First-principles data

We ran DFT (PBEsol) on MgCd3S2Te2 (Amm2) and found that its average electron effective mass is 0.11 m0. We ran GLLB-SC on ZnSiN2 (R-3m) and found that its average electron effective mass is 0.45 m0. When SrCaNI (P-6m2) is calculated with TASK, the average electron effective mass is 0.68 m0. When Rb5CuO2Te (P4/mmm) is calculated with mBEEF, the average electron effective mass is 0.69 m0.